First-principles data

According to PBEsol on HSE06 geometries, the S–Ti complex (S(C)–Ti(Si)) in 4H-silicon carbide (space group P6_3mc) (4H polytype, charge 0, spin 1, on the quasi-cubic site of C and the quasi-cubic site of Si, about C3v symmetry, nucleus: C with 4 Si at 1.86 to 1.89 Å, 5.31 Å from the atom with the most spin, mean of 3 alike) has an isotropic ¹³C hyperfine coupling a of 4.76 MHz, an axial ¹³C hyperfine coupling b (A∥ = a + 2b) of 0.40 MHz and a net spin on the atom (in its Voronoi cell) of 0.010 electrons.
According to DD-PBE0 on HSE06 geometries, a Ge-vacancy complex (Ge(C)–V(C)) in carbon (space group Fd-3m) (charge +1, spin 1/2, about C2h symmetry, nucleus: C with 4 C at 1.54 to 1.56 Å, 2.46 Å from the atom with the most spin, mean of 2 alike) has an isotropic ¹³C hyperfine coupling a of 9.20 MHz, an axial ¹³C hyperfine coupling b (A∥ = a + 2b) of 2.34 MHz and a net spin on the atom (in its Voronoi cell) of 0.016 electrons.